Simulation summary

With DFT-r2SCAN, we obtain for orthorhombic IrO2Cl in Cmcm a width of the clear window above the lowest plasmon of 1.42 eV, a width of the hyperbolic range of photon energy of 1.38 eV, a chroma C* of 9, a lightness L* of 66, a redness a* of 4 and a yellowness b* of 8.
With DFT-r2SCAN, we obtain for trigonal SrBa2O2 in P-3m1 a width of the clear window above the lowest plasmon of 0.90 eV, a width of the hyperbolic range of photon energy of 0.19 eV, a chroma C* of 43, a lightness L* of 56, a redness a* of 19 and a yellowness b* of 38.
With r²SCAN+rVV10, we obtain for trigonal ZnBN in P-3m1 a width of the clear window above the lowest plasmon of 0.20 eV, a width of the hyperbolic range of photon energy of 1.34 eV, a chroma C* of 17, a lightness L* of 69, a redness a* of -6 and a yellowness b* of -16.
With r²SCAN+rVV10, we obtain for orthorhombic PtKSi in Pnma a width of the clear window above the lowest plasmon of 0.00 eV, a width of the hyperbolic range of photon energy of 0.91 eV, a chroma C* of 24, a lightness L* of 66, a redness a* of 4 and a yellowness b* of 24.
With DFT-r2SCAN, we obtain for orthorhombic Al6Au2Pt in Immm a width of the clear window above the lowest plasmon of 0.00 eV, a width of the hyperbolic range of photon energy of 0.00 eV, a chroma C* of 65, a lightness L* of 89, a redness a* of -5 and a yellowness b* of 65.
Calculations on rhombohedral ZnB2N2 in R-3m with r²SCAN+rVV10 yield a width of the clear window above the lowest plasmon of 0.61 eV, a width of the hyperbolic range of photon energy of 1.18 eV, a chroma C* of 21, a lightness L* of 48, a redness a* of -6 and a yellowness b* of -20.
With r²SCAN+rVV10, we obtain for rhombohedral Lu2H5 in R-3m a width of the clear window above the lowest plasmon of 0.10 eV, a width of the hyperbolic range of photon energy of 0.13 eV, a chroma C* of 0.00, a lightness L* of 67, a redness a* of 0.00 and a yellowness b* of 0.00.
With r²SCAN+rVV10, we obtain for Ba3Ca2Au2Te2 in R-3m a width of the clear window above the lowest plasmon of 0.00 eV, a width of the hyperbolic range of photon energy of 0.00 eV, a chroma C* of 46, a lightness L* of 57, a redness a* of 44 and a yellowness b* of 15.
With r²SCAN+rVV10, we obtain for rhombohedral ordered Ba0.5Ca0.5AcTe2 in R-3m a width of the clear window above the lowest plasmon of 1.30 eV, a width of the hyperbolic range of photon energy of 0.00 eV, a chroma C* of 16, a lightness L* of 39, a redness a* of -5 and a yellowness b* of -16.
With r²SCAN+rVV10, we obtain for rhombohedral Y3Li4S5 in R-3m a width of the clear window above the lowest plasmon of 1.32 eV, a width of the hyperbolic range of photon energy of 1.41 eV, a chroma C* of 32, a lightness L* of 70, a redness a* of -23 and a yellowness b* of 22.
Calculations on orthorhombic NbCaO3 in Imma with DFT-r2SCAN yield a width of the clear window above the lowest plasmon of 2.67 eV, a width of the hyperbolic range of photon energy of 0.00 eV, a chroma C* of 50, a lightness L* of 41, a redness a* of 42 and a yellowness b* of 27.
Calculations on SrCa3Pt in Pm-3m with DFT-r2SCAN yield a width of the clear window above the lowest plasmon of 0.00 eV, a width of the hyperbolic range of photon energy of 0.00 eV, a chroma C* of 8, a lightness L* of 81, a redness a* of 7 and a yellowness b* of 5.
Calculations on rhombohedral calcium subnitride in R-3m with r²SCAN+rVV10 yield a width of the clear window above the lowest plasmon of 0.48 eV, a width of the hyperbolic range of photon energy of 1.01 eV, a chroma C* of 2, a lightness L* of 52, a redness a* of -2 and a yellowness b* of -1.
Calculations on hexagonal MoTaTl2S4 in P-6m2 with DFT-r2SCAN yield a width of the clear window above the lowest plasmon of 0.00 eV, a width of the hyperbolic range of photon energy of 0.19 eV, a chroma C* of 4, a lightness L* of 67, a redness a* of -1 and a yellowness b* of -4.
With DFT-r2SCAN, we obtain for cubic VSrO3 in Pm-3m a width of the clear window above the lowest plasmon of 1.36 eV, a width of the hyperbolic range of photon energy of 0.00 eV, a chroma C* of 17, a lightness L* of 45, a redness a* of 0.00 and a yellowness b* of -17.
Calculations on vulcanite cupric telluride with DFT-r2SCAN yield a width of the clear window above the lowest plasmon of 0.00 eV, a width of the hyperbolic range of photon energy of 2.13 eV, a chroma C* of 23, a lightness L* of 67, a redness a* of 8 and a yellowness b* of 22.
Calculations on orthorhombic YBCl in Cmcm with r²SCAN+rVV10 yield a width of the clear window above the lowest plasmon of 0.00 eV, a width of the hyperbolic range of photon energy of 1.64 eV, a chroma C* of 12, a lightness L* of 61, a redness a* of -7 and a yellowness b* of -10.
Calculations on tetragonal Ni2SrSb2 in I4/mmm with r²SCAN+rVV10 yield a width of the clear window above the lowest plasmon of 0.00 eV, a width of the hyperbolic range of photon energy of 0.00 eV, a chroma C* of 16, a lightness L* of 75, a redness a* of 2 and a yellowness b* of 16.
With DFT-r2SCAN, we obtain for tetragonal Y2PbO2 in I4/mmm a width of the clear window above the lowest plasmon of 0.29 eV, a width of the hyperbolic range of photon energy of 1.96 eV, a chroma C* of 42, a lightness L* of 70, a redness a* of 29 and a yellowness b* of 31.
With DFT-r2SCAN, we obtain for trigonal HgRb4C16 in P-3m1 a width of the clear window above the lowest plasmon of 0.13 eV, a width of the hyperbolic range of photon energy of 0.16 eV, a chroma C* of 38, a lightness L* of 52, a redness a* of 28 and a yellowness b* of 26.
Calculations on SrY4Se5 in R-3m with r²SCAN+rVV10 yield a width of the clear window above the lowest plasmon of 0.00 eV, a width of the hyperbolic range of photon energy of 0.00 eV, a chroma C* of 61, a lightness L* of 72, a redness a* of 13 and a yellowness b* of 59.
Calculations on rhombohedral AuRbC4 in R-3m with r²SCAN+rVV10 yield a width of the clear window above the lowest plasmon of 0.40 eV, a width of the hyperbolic range of photon energy of 1.10 eV, a chroma C* of 10, a lightness L* of 54, a redness a* of -9 and a yellowness b* of -4.
Calculations on orthorhombic Sn2PbCa3 in Cmcm with DFT-r2SCAN yield a width of the clear window above the lowest plasmon of 0.00 eV, a width of the hyperbolic range of photon energy of 0.00 eV, a chroma C* of 1, a lightness L* of 74, a redness a* of 0.00 and a yellowness b* of -1.
With DFT-r2SCAN, we obtain for cubic GaPdMg2 in F-43m a width of the clear window above the lowest plasmon of 0.00 eV, a width of the hyperbolic range of photon energy of 0.00 eV, a chroma C* of 5, a lightness L* of 78, a redness a* of -4 and a yellowness b* of -3.
With DFT-r2SCAN, we obtain for tetragonal Pt3Li5Sb3 in I-4m2 a width of the clear window above the lowest plasmon of 0.00 eV, a width of the hyperbolic range of photon energy of 0.00 eV, a chroma C* of 58, a lightness L* of 78, a redness a* of 17 and a yellowness b* of 55.
With DFT-r2SCAN, we obtain for KSe in P63/m a width of the clear window above the lowest plasmon of 1.74 eV, a width of the hyperbolic range of photon energy of 1.38 eV, a chroma C* of 9, a lightness L* of 34, a redness a* of -1 and a yellowness b* of -9.
With r²SCAN+rVV10, we obtain for Ti4O5 in I4/m a width of the clear window above the lowest plasmon of 0.12 eV, a width of the hyperbolic range of photon energy of 0.13 eV, a chroma C* of 3, a lightness L* of 91, a redness a* of -1 and a yellowness b* of 2.
Calculations on hexagonal ordered CuSe0.5S0.5 in P-6m2 with DFT-r2SCAN yield a width of the clear window above the lowest plasmon of 0.13 eV, a width of the hyperbolic range of photon energy of 0.37 eV, a chroma C* of 12, a lightness L* of 59, a redness a* of -9 and a yellowness b* of 8.
With DFT-r2SCAN, we obtain for tetragonal Zn2NiLi6Si3 in I-4m2 a width of the clear window above the lowest plasmon of 0.00 eV, a width of the hyperbolic range of photon energy of 0.00 eV, a chroma C* of 20, a lightness L* of 62, a redness a* of -8 and a yellowness b* of -19.
With DFT-r2SCAN, we obtain for cubic PdMgLiGe in F-43m a width of the clear window above the lowest plasmon of 0.30 eV, a width of the hyperbolic range of photon energy of 0.00 eV, a chroma C* of 45, a lightness L* of 48, a redness a* of 33 and a yellowness b* of -30.
Calculations on hexagonal TaSeS in P63mc with DFT-r2SCAN yield a width of the clear window above the lowest plasmon of 0.63 eV, a width of the hyperbolic range of photon energy of 0.35 eV, a yellowness b* of -3, a least plasma energy over polarisations of 0.80 eV, a transmittance of daylight through a film 200 nm thick of 2 % and a plasmonic quality −ε1/ε2 at 633 nm of 0.00.
Calculations on rhombohedral Ta3KS6 in R-3 with r²SCAN+rVV10 yield a width of the clear window above the lowest plasmon of 0.00 eV, a width of the hyperbolic range of photon energy of 0.82 eV, a chroma C* of 39, a lightness L* of 68, a redness a* of 1 and a yellowness b* of 39.